| compound | symmetry | theory | energy relative to the P63mc (form 1) structure [meV/atom] |
|---|---|---|---|
| ZnS | P6₃/mmc, #194 | LDA | 206.3 |